First-principles data

## AgFe2SbTe4 [Aem2]
PBEsol results
remark: not the ground state
net magnetization: 0.69 μB per atom

## B1 Co2 Fe1 [Pnma], -1% biaxial strain in the (100) plane
PBEsol results
net magnetization: 1.10 μB per atom

## Nb2 Pt1 V1 [P4₂/mmc], spins ferromagnetic
LDA results
net magnetization: 0.00 μB per atom

## Ag1 F6 Tl1 V1 [F4̄3m], -4.5% biaxial strain in the (111) plane, other dimensions held
r²SCAN results
net magnetization: 0.11 μB per atom

## Mn2 Se4 Sn1 [I4̄2m]
PBEsol results
net magnetization: 0.00 μB per atom

## Ag1 Co9 Cu2 [P1̄], -1% biaxial strain in the (001) plane
r²SCAN results
net magnetization: 1.40 μB per atom

## Cs1 K2 Mn1 O4 [I4̄2m]
WC results
net magnetization: 0.25 μB per atom

## Pt2Ni [Immm], spins ferromagnetic
r2SCAN-L results
net magnetization: 0.49 μB per atom

## ScPtCo2 [P4/mmm], spins 90° spiral
HSE06 results
net magnetization: 0.00 μB per atom

## O2 Rb1 Ru1 [C2/c], at 1.5 GPa
r²SCAN results
net magnetization: 0.25 μB per atom

## Fe1 Ni12 Pt3 [P4/mmm], at 8 GPa
PBEsol results
net magnetization: 0.70 μB per atom

## cesium hexafluororhenate(IV) [P3̄m1]
mBJ results
net magnetization: 0.33 μB per atom

## Fe4Pt [I4/m], spins parallel
LDA results
net magnetization: 2.12 μB per atom

## Mn3Pt4Ni4 [Immm], -1.5% biaxial strain in the (001) plane
PBEsol results
remark: not the ground state; doubtful: the cells may be in different spin or electronic states, so their differences needn't come from the stated change
net magnetization: 0.85 μB per atom

## TaCo2Ni [I-4m2]
WC results
net magnetization: 0.40 μB per atom

## Cr2 Ge2 Sc1 [I4/mmm]
rMS-RPBEl results
net magnetization: 0.00 μB per atom